Compound; Space group; Functional; Fermi-level DOS projected onto Nb 4d orbitals (per eV per Nb atom); Fermi-level DOS projected onto Mo 4d orbitals (per eV per Mo atom); Fermi-level DOS projected onto Ga 4s orbitals (per eV per Ga atom); Fermi-level DOS projected onto Ga 4p orbitals (per eV per Ga atom)
Nb14MoGa; P4/mmm; r²SCAN; 1.06; 0.75; 0.11; 0.31